Formula; Case; Method; Remark; Result
interstitial carbon close to the interface of nitridated SiO2 on the polar faces of 4H-SiC; 5.9 Å into the 4H-SiC from interface 1, the Si face, (0001), of 4H-SiC against nitrided SiO2, bonded to 1 C + 2 Si at charge +2, bonded to 1 C + 3 Si at charge -2, Fermi level at the VBM of 4H-SiC, against graphite; DFT-r2SCAN; "one site in one model; not checked against measurements"; "formation energy (charge +2) 4.55 eV; formation energy (charge +1) 5.15 eV; formation energy (charge 0) 6.38 eV"
C2H5 adsorbate on the Rh(111) slab with a pre-existing adlayer of 1.9 Cp rings/nm²; 1.57 nm² cell; rev-vdW-DF2; this method missed its lab check on clean surfaces; formation energy (against CH4(g) and H2(g)) 0.98 eV
CH2(ads) on PhEt/Ru(0001) (PhEt coverage 1.3 nm⁻²); 1.59 nm² cell, PhEt: ethylbenzene; r2SCAN+rVV10//rev-vdW-DF2; the same calculation in rev-vdW-DF2 missed its lab check on clean surfaces; formation energy (against CH4(g) and H2(g)) 0.42 eV
vacant As site close to the coherent, pseudomorphic Al0.25Ga0.75As/GaAs(001) interface; 5.0 Å into the Al0.25Ga0.75As from interface 1, at a site bonded to 1 Al + 3 Ga, Fermi level at the VBM of GaAs, against grey As; DFT-HSE06; "one site in one model; includes a wider rearrangement of the stack; not converged with the cell's size; not checked against measurements"; formation energy (charge -2) 5.63 eV
SiH3SiH2 on EtCp-precovered (1.9 nm⁻²) Ni/Si-terminated NiSi(111); 1.54 nm² cell; RPBE//rev-vdW-DF2; the same calculation in rev-vdW-DF2 missed its lab check on clean surfaces; formation energy (against SiH4(g) and H2(g)) -0.26 eV
Al(CH3CH(CH2)CH3)Cl/NiAl(100) (Al termination); -; optB88-vdW//rev-vdW-DF2; the same calculation in rev-vdW-DF2 missed its lab check; formation energy (against Al(s), CH4(g), HCl(g) and H2(g)) -0.51 eV
N vacancy near the interface of SiO2 on Si3N4 (model 2); 4.9 Å into the amorphous Si3N4 from interface 2, at a site bonded to 3 Si, Fermi level at the VBM of amorphous Si3N4, against N2 molecules; HISS; "one site in one model; the carrier is trapped on other atoms nearby; its rebonding leaves an atom further out short of a bond; not checked against measurements"; formation energy (charge +2) -0.33 eV
V_Si near the HfSiO4/Si(001) interface; 8.6 Å into the Si from interface 1, the upper (001) face of Si against HfSiO4, at a site bonded to 4 Si, Fermi level at the VBM of Si, against Si; DFT-r2SCAN; "one site in one model; a nearby site is lower; a lower state of another sort isn't counted; not checked against measurements"; formation energy (charge +2) 4.31 eV
SiH2CH3 adsorbed on Si-terminated CoSi2(111) precovered with 1.3 iPr-amd per nm²; 1.49 nm² cell, iPr-amd: N,N'-diisopropylacetamidinate; r2SCAN+rVV10//rev-vdW-DF2; the same calculation in rev-vdW-DF2 missed its lab check on clean surfaces; formation energy (against CH4(g), SiH4(g) and H2(g)) -0.66 eV
SiH2I(ads) on (Co,Si)-terminated CoSi(100) (Si precoverage = 13.7 atoms/nm²); 1.17 nm² cell; optB88-vdW//rev-vdW-DF2; the same calculation in rev-vdW-DF2 missed its lab check on clean surfaces; "formation energy (against SiH4(g), HI(g) and H2(g)) -1.72 eV; change in adsorption energy from the clean surface (positive if weaker) 0.82 eV"
Hf(cyclo[CCHCHCHCH])CpCl adsorbed on Hf/N-terminated HfN(100); -; r2SCAN+rVV10//rev-vdW-DF2; the same calculation in rev-vdW-DF2 missed its lab check; formation energy (against Hf(s), CH4(g), HCl(g) and H2(g)) 6.60 eV
CH2CHCH2 adsorbed on Al/Ir-terminated IrAl(110) precovered with 5.9 Al(CH3) per nm²; 1.02 nm² cell; rev-vdW-DF2; this method missed its lab check on clean surfaces; formation energy (against CH4(g) and H2(g)) 4.22 eV
COH adsorbed on the Al-terminated Ni2Al3(10-11) surface; -; RPBE//rev-vdW-DF2; the same calculation in rev-vdW-DF2 missed its lab check; formation energy (against CH4(g), H2O(g) and H2(g)) 2.04 eV
interstitial O near the interface of Al2O3 on GaN(0001); 5.4 Å into the GaN from interface 2, the N face, (000-1), of GaN against Al2O3, bonded to 4 Ga at charge +2, bonded to 2 Ga + 1 N at charge 0, Fermi level at the VBM of GaN, against O2 molecules; HISS; "one site in one model; not checked against measurements"; formation energy (charge 0) 1.75 eV
substitutional nitrogen impurity (N_O) in an amorphous oxide of Ga and Zn in the atomic ratio 1:1; at an O site originally bonded to Ga at 1.85 Å, Ga at 1.89 Å, Zn at 1.97 Å, Fermi level at the conduction band minimum, against ½N2 and ½O2; DFT-r2SCAN; "a learned potential made the glass; not checked against measurements, and a related check on crystals missed; one site in one model"; formation energy (charge +1) 6.13 eV
Cl on O's site in amorphous In-Ga-Zn oxide (In:Ga:Zn = 4:1:1); at an O site originally bonded to In at 2.12 Å, In at 2.15 Å, In at 2.17 Å, In at 2.20 Å, Fermi level at the conduction band minimum, against ½Cl2 and ½O2; DFT-HSE06; "a learned potential made the glass; not checked against measurements; one site in one model; includes a lasting rearrangement of the glass"; formation energy (charge +1) 1.55 eV
interstitial O near the interface of amorphous HfO2 on amorphous In2O3; 2.4 Å into the amorphous HfO2 from interface 1, bonded to 1 Hf + 2 O at charge +2, bonded to 2 Hf + 2 In at charge -2, Fermi level at the VBM of amorphous In2O3, against O2 molecules; DFT-HSE06; "one site in one model; its depth differs with its charge; not checked against measurements"; formation energy (charge +2) -0.76 eV
CH adsorbed on the mixed aluminum/rhodium-terminated (110) face of RhAl already covered with 5.9 Al(CH3) species per square nanometer; 1.01 nm² cell; rev-vdW-DF2; "this method missed its lab check on clean surfaces; an adsorbed state may be short-lived"; "formation energy (against CH4(g) and H2(g)) 2.54 eV; change in adsorption energy from the clean surface (positive if weaker) 0.78 eV"
CH2 adsorbed on Ir(111) precovered with 1.9 (MeCp) per nm²; 1.61 nm² cell; rev-vdW-DF2; "this method missed its lab check on clean surfaces; an adsorbed state may be short-lived"; formation energy (against CH4(g) and H2(g)) 0.76 eV
H adatom on Si-terminated Mo3Si(110) at an Si precoverage of 8.9 nm⁻²; 1.35 nm² cell; rev-vdW-DF2; this method missed its lab check on clean surfaces; "formation energy (against H2(g)) -0.40 eV; change in adsorption energy from the clean surface (positive if weaker) -0.31 eV"
atomic Ru adsorbed on Ru/Si-terminated CsCl-type RuSi(110) precovered with 4.1 F per nm²; 0.97 nm² cell; r2SCAN+rVV10//rev-vdW-DF2; "the same calculation in rev-vdW-DF2 missed its lab check on clean surfaces; the surface itself rearranges"; "formation energy (against Ru(s)) 1.65 eV; change in adsorption energy from the clean surface (positive if weaker) -0.01 eV"
interstitial H in amorphous In-Sn oxide (In:Sn = 1:1); mean over sites, Fermi level at the conduction band minimum, against ½H2; DFT-HSE06; "a learned potential made the glass; not checked against measurements; some of its traps are shallow in r2SCAN, and may ionise in a larger cell"; formation energy (charge -1) 0.58 eV
N vacancy close to the GaN(1-100)/SiO2 interface; 4.4 Å into the GaN from interface 1, at a site bonded to 4 Ga, Fermi level at the VBM of GaN, against N2 molecules; DFT-HSE06; "one site in one model; not checked against measurements"; "formation energy (charge +3) 0.30 eV; formation energy (charge +2) 0.73 eV; formation energy (charge +1) 1.11 eV; formation energy (charge 0) 4.05 eV; formation energy (charge -1) 7.14 eV"
SiH3SiHSiH3 adsorbed on Si-terminated PtSi(011) (axes b < a < c) precovered with 6.3 Cl per nm²; 1.58 nm² cell; RPBE//rev-vdW-DF2; the same calculation in rev-vdW-DF2 missed its lab check on clean surfaces; "formation energy (against SiH4(g) and H2(g)) 1.62 eV; change in adsorption energy from the clean surface (positive if weaker) 1.98 eV"